DFT results

According to r2SCANh, Pb7CuTi15NbO40 [Cm] has a calculated band gap with spin-orbit coupling of 2.57 eV, a density of 5.61 g/cm³ and an energy above competing phases of 61 meV/atom.
At the r2SCANh level, Lu15AgBi16O48 [P1] shows a calculated band gap with spin-orbit coupling of 3.22 eV, a density of 9.30 g/cm³ and an energy above competing phases of 43 meV/atom.
At the HSE06 level, In7Ga16SbN24 [Pm] shows a calculated band gap with spin-orbit coupling of 0.83 eV, a density of 6.48 g/cm³ and an energy above competing phases of 110 meV/atom.
At the r2SCANh level, Zn16Sn15TeO48 [R3] shows a calculated band gap with spin-orbit coupling of 1.67 eV, a density of 6.89 g/cm³ and an energy above competing phases of 50 meV/atom.
At the r2SCANh level, W3MoTe12O48 [P-1] shows a calculated band gap with spin-orbit coupling of 3.29 eV, a density of 6.55 g/cm³ and an energy above competing phases of 17 meV/atom.
According to HSE06, GeSi11C12 [P31m] has a calculated band gap with spin-orbit coupling of 3.06 eV.
At the HSE06 level, Ba15AgW7ReO40 [Cm] shows a calculated band gap with spin-orbit coupling of 3.24 eV, a density of 7.27 g/cm³ and an energy above competing phases of 14 meV/atom.
According to HSE06, Sb18IF53 [P1] has a calculated band gap with spin-orbit coupling of 4.24 eV.
According to HSE06, Tl2In32Se15S31 [Pm] has a calculated band gap with spin-orbit coupling of 1.10 eV, a density of 4.14 g/cm³ and an energy above competing phases of 57 meV/atom.
At the HSE06 level, AgBi2TaO4(TeO3)2 [P-1] shows a calculated band gap with spin-orbit coupling of 3.24 eV and an energy above competing phases of 69 meV/atom.
According to HSEsol, Ca8HgGe15O40 [Cm] has a calculated band gap with spin-orbit coupling of 2.97 eV, a density of 5.43 g/cm³ and an energy above competing phases of 27 meV/atom.
According to HSE06, In8Ga23IrO48 [P1] has a calculated band gap with spin-orbit coupling of 1.51 eV, a density of 6.32 g/cm³ and an energy above competing phases of 16 meV/atom.